Calculated properties

crystal & space group & method & electron mass (in the ab plane) [m_e] & electron mass (along c) [m_e] \\
\hline
UH2Br & R-3m, No. 166 & r²SCAN+rVV10 & 1.1 & 8.1 \\